Computed values

1. LiTl3O2 [C2/m]: vdW-DF-cx net magnetic moment μ 0.0 μB per atom
2. Sc5AsSe4 [I4/m]: DFT-r2SCAN net magnetic moment μ 0.0 μB per atom